Relaxed structures from a DFT study of these cases:
- C on O's site with added F near the interface of amorphous HfO2 on amorphous InGaZnO4
- C on O's site near the interface of amorphous HfO2 on amorphous InGaZnO4

They can include metastable forms and reference structures, such as a clean host or a free molecule. Learned potentials proposed many of the starting structures, and made any amorphous part.

A periodic cell (CGa20Hf40In20O159Zn20, charge +1, net moment 1 μB), relaxed in r2SCAN:
260
Lattice="11 0 0 0 11 0 0 0 26.3517" pbc="T T T"
O 7.902 1.096 0.064
O 6.044 8.441 0.102
In 1.716 9.361 0.237
O 4.371 5.735 0.39
O 5.193 0.131 0.476
O 3.43 8.306 0.648
Ga 0.856 4.345 0.726
O 10.375 5.603 0.843
In 9.605 2.126 0.92
Zn 5.218 2.06 1.006
O 0.221 7.963 1.147
O 7.642 9.804 1.531
O 7.205 5.471 1.59
Zn 6.956 7.52 1.585
In 4.858 9.592 1.817
In 1.912 1.069 1.929
In 9.702 9.537 1.88
O 0.758 10.306 1.879
O 0.7 2.814 1.958
O 1.823 5.351 2.037
Zn 7.269 0.624 2.075
In 3.626 6.621 2.125
Ga 9.006 5.524 2.185
O 3.661 2.218 2.251
O 8.759 7.455 2.315
O 6.584 2.446 2.407
Ga 0.672 6.802 2.531
O 9.221 3.69 2.614
O 9.243 0.892 2.677
Zn 6.173 4.273 2.716
O 5.32 7.761 2.786
O 3.24 10.488 2.839
Zn 3.033 3.86 3.003
O 2.042 7.83 3.169
O 4.596 5.01 3.437
O 5.865 10.865 3.406
O 10.45 5.942 3.644
Ga 1.696 9.632 3.588
Zn 4.278 0.99 3.739
Zn 8.157 2.477 3.815
In 0.109 3.853 3.771
O 10.268 9.258 3.946
O 1.249 0.575 4.114
O 7.588 5.884 4.497
In 9.027 7.574 4.519
In 10.203 0.342 4.585
O 1.992 3.936 4.65
In 5.67 6.96 4.7
Ga 6.804 10.266 4.842
O 7.149 8.512 5.021
O 8.189 0.497 5.232
O 10.206 2.596 5.151
O 6.938 3.071 5.222
O 3.602 6.608 5.165
O 3.762 1.738 5.464
O 2.109 9.396 5.47
In 3.62 4.574 5.791
Ga 7.267 4.729 5.886
In 2.033 0.577 6.104
Zn 5.492 2.088 6.122
Ga 2.946 7.922 6.198
O 5.959 0.029 6.34
O 5.612 5.403 6.437
O 9.879 7.519 6.47
O 10.977 10.738 6.514
Zn 0.349 8.807 6.737
Ga 10.694 3.013 6.874
O 4.669 8.374 6.874
Ga 7.829 0.889 7.025
O 8.429 4.863 7.328
O 0.168 4.716 7.383
Ga 4.815 10.106 7.436
Ga 9.867 6.048 7.514
O 1.73 7.403 7.461
O 1.044 1.892 7.589
O 9.257 2.113 7.726
O 6.589 2.122 7.814
Zn 5.456 6.813 7.798
O 3.138 10.78 7.811
O 3.24 4.256 7.992
O 8.53 10.53 8.055
Zn 1.75 5.625 8.225
In 10.451 0.407 8.487
O 7.178 7.106 8.645
Zn 2.301 2.662 8.786
In 7.92 3.456 8.806
O 0.607 9.542 8.851
O 5.784 10.365 8.996
In 7.771 8.989 9.114
O 10.311 6.593 9.302
Ga 2.358 9.995 9.315
Zn 5.937 1.34 9.524
O 4.588 6.203 9.507
Ga 4.376 4.298 9.63
O 4.223 2.335 9.671
O 3.665 8.757 9.828
Ga 10.985 8.237 10.027
O 6.282 4.258 10.088
O 2.086 5.697 10.179
O 9.991 0.932 10.454
O 9.047 3.865 10.483
O 9.345 8.875 10.532
O 1.539 2.839 10.61
In 6.439 6.505 10.585
Ga 3.129 7.149 10.639
Ga 5.136 9.608 10.562
O 2.19 0.155 10.685
Ga 9.633 5.618 10.732
O 6.613 8.608 10.951
In 7.981 0.748 11.118
O 1.446 8.117 11.161
In 3.209 1.833 11.485
Ga 1.67 4.439 11.503
Zn 0.469 0.387 11.558
O 3.697 4.145 11.646
O 8.222 6.311 11.651
Zn 6.745 3.527 11.828
O 10.931 5.06 11.905
O 4.508 6.998 12.05
C 4.963 10.713 12.18
O 5.12 0.953 12.328
In 9.77 3.156 12.391
In 8.758 8.624 12.55
O 10.905 9.82 12.643
O 7.824 2.271 12.75
Ga 4.364 5.341 12.881
O 8.019 10.661 12.943
Ga 0.98 8.33 13.015
O 10.858 1.6 13.133
O 6.12 4.738 13.169
O 4.7 9.962 13.188
O 2.624 1.052 13.334
O 1.479 3.943 13.431
O 10.401 7.35 13.357
O 2.004 6.707 13.453
Zn 5.575 8.151 13.472
Zn 7.883 5.908 13.72
O 7.362 7.759 13.77
O 9.428 4.542 13.971
Zn 10.223 10.876 14.016
Hf 0.246 5.645 14.103
Zn 3.125 10.467 14.343
Hf 1.451 2.213 14.45
Hf 7.365 0.984 14.575
O 1.883 8.941 14.646
O 4.153 5.486 14.711
O 5.656 2.336 15.073
O 4.696 8.206 15.221
Hf 2.953 7.147 15.266
Hf 5.672 4.306 15.376
O 8.908 10.932 15.405
O 0.674 0.358 15.511
O 8.421 2.399 15.63
O 7.36 5.269 15.599
O 6.084 10.899 15.735
O 0.069 2.872 15.836
O 1.633 5.634 15.823
O 2.881 2.639 15.85
O 10.193 6.025 15.861
Hf 9.162 4.298 16.172
O 3.399 10.743 16.205
Hf 9.982 1.228 16.55
Hf 4.547 1.339 16.556
Hf 5.746 9.098 16.753
Hf 1.219 9.774 16.776
O 7.426 8.121 16.926
O 2.311 7.905 17.082
O 10.732 8.289 17.109
O 5.4 4.362 17.316
Hf 0.547 6.435 17.42
Hf 1.772 3.411 17.474
O 10.862 4.359 17.627
O 10.451 10.654 17.784
O 8.268 4.687 17.924
O 4.995 7.459 17.857
O 5.861 1.543 18.046
Hf 6.707 6.173 18.134
Hf 8.981 8.812 18.129
O 9.306 2.039 18.256
O 3.475 2.358 18.273
O 2.156 10.283 18.396
O 2.086 5.202 18.535
O 5.084 9.974 18.528
O 1.022 2.003 18.594
O 7.938 10.474 18.56
Hf 3.512 8.552 19.029
Hf 5.224 3.29 19.159
O 8.09 7.243 19.183
Hf 9.799 3.831 19.285
O 10.561 6.171 19.287
Hf 9.648 0.468 19.629
Hf 2.547 0.898 19.686
O 5.803 5.377 19.682
O 1.644 7.82 19.682
Hf 6.299 0.301 19.764
O 9.959 9.023 19.939
O 6.836 2.574 20.179
O 4.552 1.326 20.371
Hf 1.362 5.815 20.363
O 8.591 4.83 20.493
O 0.493 0.232 20.605
O 4.25 7.655 20.647
O 2.996 9.991 20.612
O 9.684 2.253 20.717
O 0.399 4.079 20.698
O 4.156 3.881 20.78
O 8.104 0.223 20.928
Hf 9.239 6.718 20.893
Hf 0.763 9.181 21.033
O 2.254 2.049 21.372
O 5.983 9.967 21.44
Hf 4.658 5.774 21.586
O 0.136 7.062 21.726
Hf 7.548 3.598 21.757
Hf 0.356 2.277 21.868
O 7.912 7.864 21.852
O 2.534 5.978 21.964
Hf 4.125 2.383 22.316
O 6.497 5.254 22.265
Hf 4.17 9.282 22.255
Hf 7.896 9.813 22.39
O 10.079 9.583 22.549
O 2.062 8.736 22.583
O 4.036 0.281 22.838
O 8.933 5.622 22.824
O 6.169 2.476 22.888
O 5.072 7.439 23.073
O 8.768 2.878 23.213
O 4.138 4.332 23.196
O 0.6 0.847 23.439
Hf 1.522 7.006 23.437
O 0.433 3.435 23.508
Hf 7.252 6.758 23.55
O 8.525 0.139 24.012
O 7.248 8.8 24.107
O 3.262 2.167 24.294
Hf 9.704 4.439 24.321
Hf 10.409 10.433 24.367
O 3.958 9.319 24.494
O 6.132 0.336 24.57
Hf 7.353 2.001 24.554
O 0.089 6.051 24.566
O 2.941 6.386 24.681
Hf 4.136 0.288 24.873
O 5.885 5.892 24.851
O 0.619 8.651 24.885
Hf 1.203 2.084 24.995
Hf 3.977 4.37 25.164
O 8.499 6.409 25.221
Hf 4.575 7.461 25.282
O 8.206 3.659 25.514
O 5.541 3.108 25.749
Hf 7.283 10.049 25.793
O 10.821 0.792 25.915
O 10.722 3.339 25.905
Hf 10.167 7.289 25.862
O 9.309 9.267 25.903
O 2.238 3.723 26.007
O 2.398 0.428 26.126
Zn 6.827 4.841 26.172

A periodic cell (CGa20Hf40In20O159Zn20, charge +4), relaxed in r2SCAN:
260
Lattice="11 0 0 0 11 0 0 0 26.3517" pbc="T T T"
O 7.901 1.052 0.084
O 6.073 8.43 0.094
In 1.735 9.335 0.256
O 5.218 0.112 0.489
O 4.447 5.696 0.457
Ga 0.89 4.369 0.713
O 3.461 8.296 0.671
In 9.576 2.166 0.874
O 10.389 5.612 0.878
Zn 5.234 2.035 0.971
O 0.229 7.972 1.152
O 7.671 9.78 1.546
O 7.233 5.496 1.594
Zn 7.016 7.555 1.563
In 4.874 9.592 1.828
In 1.914 1.081 1.894
In 9.733 9.538 1.874
O 0.774 10.316 1.897
Zn 7.268 0.612 2.049
O 0.775 2.876 1.993
O 1.859 5.413 1.987
In 3.639 6.654 2.14
O 3.677 2.219 2.196
Ga 9.023 5.544 2.231
O 6.544 2.453 2.425
O 8.793 7.469 2.351
Zn 6.084 4.292 2.541
Ga 0.688 6.818 2.532
O 9.242 3.712 2.618
O 9.215 0.963 2.698
O 5.374 7.756 2.751
O 3.262 10.52 2.829
Zn 2.949 3.846 2.857
O 2.042 7.858 3.192
O 5.898 10.873 3.432
O 4.566 4.956 3.461
Ga 1.721 9.673 3.581
Zn 4.313 1.03 3.683
Zn 8.132 2.51 3.731
O 10.489 5.962 3.674
In 0.103 3.863 3.782
O 10.315 9.302 3.961
O 1.261 0.657 4.1
O 7.691 5.896 4.501
In 9.099 7.615 4.524
In 10.215 0.403 4.56
O 2.007 4.017 4.569
In 5.815 6.997 4.627
Ga 6.866 10.297 4.854
O 3.755 6.808 5.078
O 7.206 8.541 5.062
O 10.24 2.628 5.197
O 8.256 0.452 5.34
O 7.05 3.015 5.27
O 3.808 1.849 5.402
O 2.215 9.529 5.445
In 3.67 4.742 5.53
Ga 7.31 4.711 5.843
Zn 5.543 2.12 6.016
In 2.064 0.721 6.057
Ga 3.066 8.065 6.15
O 5.655 5.418 6.333
O 6.001 0.099 6.35
O 9.846 7.614 6.517
O 0.028 10.752 6.476
Zn 0.409 8.835 6.649
Ga 10.62 3.086 6.92
O 4.737 8.465 6.98
Ga 7.768 0.935 7.085
O 8.386 4.837 7.335
O 1.777 7.532 7.344
O 0.001 4.811 7.417
Ga 4.862 10.203 7.458
O 1.004 1.978 7.617
O 3.132 4.541 7.556
Ga 9.683 6.152 7.563
Zn 5.617 6.851 7.666
O 3.185 10.932 7.746
O 9.197 2.14 7.77
O 6.531 2.199 7.904
Zn 1.621 5.722 7.874
O 8.439 10.62 8.226
In 10.44 0.383 8.364
O 7.364 7.01 8.54
In 7.92 3.505 8.883
O 0.679 9.614 8.882
Zn 5.169 1.611 9.128
In 7.946 8.873 9.075
O 5.631 10.74 9.075
Ga 3.877 4.624 9.234
Zn 1.827 2.302 9.268
O 10.286 6.755 9.295
Ga 2.415 10.141 9.252
O 4.665 6.308 9.358
O 3.845 2.815 9.7
O 3.646 8.874 9.839
O 2.344 5.548 10.087
Ga 0.019 8.361 10.065
O 6.358 4.235 10.156
O 10.348 0.977 10.315
O 2.342 0.562 10.404
O 9.216 3.913 10.484
In 6.457 6.403 10.496
Ga 5.198 9.659 10.499
Ga 3.162 7.206 10.568
O 9.388 9.053 10.622
Ga 9.667 5.695 10.695
O 6.601 8.544 10.703
O 1.334 2.947 11.005
O 1.474 8.006 11.132
In 8.933 0.474 11.61
O 8.241 6.418 11.57
Zn 0.826 0.558 11.683
In 3.241 2.165 11.746
Ga 1.625 4.645 11.675
O 5.106 1.098 11.906
Zn 6.772 3.469 11.861
O 10.966 5.411 11.935
O 4.509 7.051 11.988
C 5.001 10.833 12.039
O 3.389 4.21 12.225
In 9.878 3.318 12.484
In 8.587 8.394 12.534
O 0.14 9.924 12.546
O 7.865 2.128 12.577
O 7.761 10.405 12.829
O 10.519 1.432 13.034
Ga 4.395 5.493 12.984
Ga 1.015 8.329 12.994
O 6.092 4.687 13.19
O 4.752 10.287 13.168
O 2.355 1.069 13.283
O 1.968 6.683 13.443
O 10.344 7.566 13.498
Zn 5.439 8.339 13.469
O 0.884 3.877 13.599
O 7.134 7.647 13.751
Zn 7.66 5.855 13.918
O 9.216 4.662 13.979
Zn 10.302 10.579 14.099
Hf 0.125 5.776 14.204
Zn 3.087 10.557 14.349
Hf 7.161 0.916 14.501
Hf 1.157 2.134 14.608
O 1.912 8.967 14.61
O 5.402 2.201 14.798
O 4.216 5.595 14.817
O 4.645 8.386 15.211
O 8.751 10.816 15.22
Hf 2.958 7.224 15.293
Hf 5.543 4.142 15.353
O 0.49 0.301 15.516
O 8.003 2.307 15.67
O 10.516 2.662 15.674
O 1.556 5.792 15.774
O 5.986 10.888 15.768
O 2.498 2.663 15.935
O 7.143 5.202 15.88
O 10.077 5.956 15.96
Hf 9.117 4.163 16.176
O 3.198 10.903 16.204
Hf 9.653 1.053 16.541
Hf 4.545 1.37 16.592
Hf 5.833 9.035 16.795
Hf 1.273 9.804 16.83
O 7.553 8.104 16.882
O 4.885 3.61 17.076
O 2.396 7.94 17.119
O 10.805 8.248 17.114
O 0.025 4.214 17.522
Hf 0.565 6.381 17.46
Hf 1.929 3.375 17.768
O 5.113 7.364 17.759
O 10.479 10.627 17.777
O 8.445 4.617 17.957
Hf 6.945 6.153 17.992
O 5.88 1.372 18.07
Hf 9.074 8.791 18.139
O 9.302 1.99 18.268
O 3.432 2.063 18.367
O 2.157 10.248 18.471
O 8.003 10.465 18.488
O 2.166 5.244 18.587
O 5.123 9.841 18.555
O 0.987 2.102 18.922
Hf 3.566 8.441 19.036
Hf 5.269 3.12 19.164
O 5.947 5.042 19.218
O 8.193 7.195 19.17
Hf 9.967 3.736 19.272
O 10.607 6.045 19.29
Hf 9.725 0.424 19.663
O 1.65 7.785 19.697
Hf 6.349 0.207 19.793
Hf 2.587 0.784 19.813
O 10.01 9.058 19.939
O 6.887 2.415 20.188
O 4.611 1.242 20.444
Hf 1.409 5.821 20.431
O 8.694 4.704 20.49
O 4.268 7.429 20.59
O 3.1 9.87 20.631
O 0.559 0.171 20.686
O 9.728 2.2 20.752
O 4.252 3.846 20.79
O 0.471 4.073 20.771
O 8.161 0.121 20.914
Hf 9.27 6.59 20.916
Hf 0.779 9.119 21.075
O 2.328 2.011 21.457
O 6.025 9.873 21.461
Hf 7.594 3.508 21.712
Hf 4.614 5.692 21.708
O 0.148 7.029 21.739
O 7.968 7.798 21.838
Hf 0.421 2.245 21.878
O 6.535 5.226 22.134
O 2.523 5.911 22.073
Hf 4.212 9.241 22.295
Hf 4.179 2.329 22.354
Hf 7.957 9.742 22.4
O 2.102 8.682 22.608
O 10.119 9.53 22.584
O 8.954 5.579 22.839
O 4.067 0.218 22.864
O 6.204 2.446 22.899
O 5.084 7.381 23.088
O 8.761 2.857 23.246
O 4.165 4.287 23.247
O 0.636 0.818 23.471
O 0.455 3.395 23.53
Hf 7.269 6.708 23.517
Hf 1.544 6.984 23.516
O 8.547 0.088 24.03
O 7.28 8.731 24.102
O 3.312 2.112 24.331
Hf 9.744 4.38 24.324
Hf 10.438 10.418 24.387
O 3.986 9.265 24.517
O 6.154 0.296 24.577
Hf 7.346 1.982 24.577
O 0.094 6.017 24.595
O 5.901 5.826 24.834
O 2.966 6.361 24.755
Hf 4.159 0.239 24.898
O 0.64 8.618 24.91
Hf 1.245 2.063 25.012
Hf 4.047 4.336 25.222
O 8.492 6.352 25.239
Hf 4.615 7.429 25.305
O 8.299 3.578 25.606
O 5.617 3.064 25.73
Hf 7.318 10.016 25.781
O 10.832 0.801 25.945
O 10.789 3.345 25.922
Hf 10.166 7.26 25.877
O 9.33 9.24 25.919
O 2.3 3.693 26.045
O 2.412 0.384 26.138
Zn 6.997 4.908 26.131

A periodic cell (CGa20Hf40In20O159Zn20), relaxed in r2SCAN:
260
Lattice="11 0 0 0 11 0 0 0 26.3517" pbc="T T T"
O 7.829 1.047 0.07
O 6.011 8.416 0.113
In 1.688 9.332 0.23
O 4.34 5.731 0.443
O 5.138 0.11 0.46
Ga 0.85 4.361 0.712
O 3.401 8.289 0.672
In 9.485 2.198 0.878
O 10.348 5.616 0.891
Zn 5.194 2.039 0.999
O 0.182 7.983 1.116
O 7.592 9.794 1.546
Zn 6.962 7.561 1.612
O 7.164 5.482 1.685
In 4.796 9.6 1.818
O 0.706 10.33 1.842
In 1.845 1.075 1.895
In 9.667 9.593 1.857
O 0.723 2.879 1.987
O 1.818 5.402 1.974
Zn 7.233 0.626 2.06
O 3.625 2.176 2.196
In 3.606 6.638 2.214
Ga 8.972 5.551 2.256
O 8.774 7.497 2.316
O 6.589 2.463 2.356
Ga 0.624 6.797 2.473
O 9.215 0.907 2.651
O 9.192 3.701 2.653
Zn 6.144 4.258 2.831
O 5.33 7.789 2.784
O 3.159 10.482 2.829
Zn 2.904 3.805 2.862
O 1.944 7.869 3.132
O 4.476 4.9 3.441
O 5.808 10.908 3.393
O 10.438 5.962 3.65
Ga 1.565 9.659 3.575
Zn 4.174 0.968 3.727
Zn 8.103 2.493 3.836
In 0.064 3.865 3.804
O 10.315 9.349 3.927
O 1.194 0.684 4.099
O 7.647 6.032 4.514
In 9.107 7.654 4.521
In 10.171 0.432 4.603
O 1.965 4.014 4.56
In 5.761 7.238 4.749
Ga 6.814 10.428 4.827
O 3.627 6.847 4.903
O 7.272 8.703 4.973
O 6.77 3.288 5.075
O 8.155 0.711 5.238
O 10.155 2.688 5.235
O 3.72 1.766 5.421
O 2.037 9.499 5.422
In 3.621 4.836 5.504
Ga 7.247 4.864 5.878
Zn 5.445 2.182 6.035
In 1.976 0.687 6.112
Ga 2.94 8.04 6.072
O 5.95 0.144 6.31
O 5.613 5.651 6.289
O 9.893 7.596 6.471
O 10.933 10.807 6.527
O 4.721 8.501 6.619
Zn 0.363 8.884 6.799
Ga 10.572 3.134 6.984
Ga 7.766 1 7.091
O 0.028 4.853 7.432
O 8.315 4.936 7.378
O 1.78 7.53 7.39
Ga 4.815 10.155 7.396
O 3.215 4.608 7.508
O 0.945 1.994 7.637
Ga 9.703 6.181 7.582
Zn 5.547 7.029 7.682
O 3.1 10.758 7.714
O 9.145 2.219 7.821
O 6.485 2.251 7.75
Zn 1.688 5.708 8.078
O 8.478 10.636 8.101
In 10.401 0.485 8.502
O 7.191 7.357 8.622
O 0.607 9.67 8.93
In 7.697 3.545 8.957
O 5.669 10.444 8.963
Ga 4.183 4.619 9.129
Zn 5.359 1.396 9.158
Zn 1.955 2.389 9.213
O 4.456 6.578 9.194
O 10.196 6.782 9.316
In 7.494 9.27 9.261
Ga 2.421 10.085 9.335
O 3.895 2.727 9.384
O 6.024 4.569 9.706
O 2.407 5.451 10.048
Ga 10.86 8.419 10.098
O 3.668 9.036 10.155
O 2.256 0.621 10.315
O 9.085 3.918 10.422
O 10.097 1.007 10.51
O 6.824 1.245 10.546
In 6.312 6.599 10.465
Ga 3.168 7.226 10.51
Ga 9.614 5.663 10.695
O 9.235 9.137 10.689
O 1.037 2.89 10.86
O 1.376 7.91 11.026
O 6.52 8.758 11.093
Ga 5.066 9.965 11.294
In 8.473 0.32 11.515
C 5.723 0.88 11.536
In 3.723 1.814 11.475
Ga 1.674 4.465 11.523
O 8.144 6.36 11.526
Zn 0.771 0.72 11.572
O 10.975 5.285 11.845
O 4.559 6.69 11.832
O 3.434 3.858 12.013
In 9.963 3.103 12.239
O 0.468 10.028 12.543
In 8.52 8.297 12.629
Zn 6.272 2.345 12.811
Ga 4.452 5.13 12.775
Ga 1.083 8.348 12.917
O 4.261 9.398 12.859
O 8.236 1.94 12.956
O 6.055 4.254 13.159
O 2.952 1.046 13.307
O 0.118 1.65 13.266
O 10.396 7.534 13.33
O 8.182 10.295 13.263
O 1.97 6.757 13.43
O 1.328 4.083 13.478
Zn 7.644 5.501 13.504
Zn 5.437 8.064 13.475
O 9.396 4.519 13.84
O 7.112 7.338 13.76
Hf 0.154 5.722 14.031
Zn 10.82 10.804 14.124
Zn 3.304 10.315 14.247
Hf 1.811 2.361 14.289
O 4.173 5.517 14.58
Hf 7.875 0.777 14.783
O 1.851 8.882 14.804
O 6.018 2.214 15.034
Hf 2.917 7.108 15.256
O 4.683 8.094 15.319
Hf 5.408 4.148 15.404
O 7.169 5.058 15.539
O 9.484 10.904 15.519
O 1.061 0.271 15.672
O 3.429 2.848 15.708
O 8.894 2.34 15.762
O 1.599 5.588 15.782
O 10.12 5.988 15.812
O 0.714 2.753 15.883
O 6.509 10.813 15.901
Hf 8.974 4.344 16.098
O 3.937 10.601 16.079
Hf 4.841 1.262 16.499
Hf 10.473 1.32 16.749
Hf 5.684 9.095 16.747
Hf 1.154 9.58 16.81
O 7.379 8.059 16.963
O 2.274 7.758 17.148
O 10.656 8.151 17.156
Hf 1.956 3.374 17.392
O 5.356 4.315 17.372
Hf 0.484 6.29 17.374
O 10.791 4.202 17.525
O 8.21 4.663 17.92
O 4.962 7.414 17.923
O 10.53 10.566 17.912
O 5.97 1.489 18.1
Hf 6.622 6.142 18.15
O 3.533 2.244 18.209
Hf 8.931 8.727 18.155
O 2.312 10.202 18.27
O 1.083 1.872 18.38
O 9.364 1.937 18.358
O 2.043 5.132 18.506
O 5.108 9.9 18.603
O 7.95 10.395 18.656
Hf 3.487 8.476 19.026
Hf 5.23 3.226 19.189
O 8.033 7.176 19.208
Hf 9.769 3.797 19.26
O 10.536 6.043 19.272
Hf 2.566 0.802 19.611
Hf 9.586 0.411 19.673
O 5.758 5.333 19.723
O 1.617 7.771 19.722
Hf 6.28 0.205 19.802
O 9.92 8.812 20.004
O 6.835 2.561 20.218
Hf 1.332 5.751 20.347
O 4.548 1.271 20.359
O 8.586 4.794 20.509
O 0.466 0.164 20.571
O 0.424 3.972 20.626
O 2.948 9.939 20.607
O 4.207 7.602 20.693
O 9.638 2.223 20.802
O 4.11 3.822 20.779
Hf 9.212 6.703 20.883
O 8.053 0.182 21
Hf 0.725 9.118 21.049
O 2.243 1.963 21.301
O 5.947 9.889 21.486
Hf 4.624 5.714 21.595
O 0.11 6.961 21.742
Hf 0.361 2.22 21.844
Hf 7.554 3.567 21.782
O 7.878 7.806 21.888
O 2.493 5.898 21.968
Hf 4.088 2.325 22.304
O 6.46 5.2 22.288
Hf 4.127 9.21 22.259
Hf 7.856 9.761 22.432
O 2.024 8.664 22.594
O 10.046 9.545 22.567
O 3.989 0.221 22.828
O 6.118 2.432 22.884
O 8.889 5.562 22.856
O 5.046 7.38 23.108
O 4.105 4.281 23.208
O 8.666 2.865 23.33
O 0.581 0.805 23.438
Hf 1.489 6.931 23.434
O 0.367 3.393 23.491
Hf 7.204 6.702 23.559
O 8.474 0.077 24.041
O 7.214 8.733 24.141
O 3.21 2.112 24.27
Hf 9.654 4.407 24.364
Hf 10.369 10.418 24.376
O 3.904 9.266 24.508
O 6.08 0.29 24.557
Hf 7.233 2.002 24.604
O 0.051 6.019 24.597
O 2.916 6.335 24.695
Hf 4.079 0.242 24.856
O 5.846 5.822 24.891
O 0.568 8.63 24.886
Hf 1.165 2.07 24.983
Hf 3.978 4.358 25.175
O 8.453 6.331 25.26
Hf 4.541 7.423 25.322
O 5.53 3.05 25.714
O 8.216 3.592 25.677
Hf 7.237 10.022 25.791
O 10.745 0.824 25.907
O 10.729 3.357 25.919
Hf 10.12 7.277 25.871
O 9.264 9.249 25.922
O 2.239 3.688 26.01
O 2.337 0.397 26.104
Zn 6.871 4.883 26.237
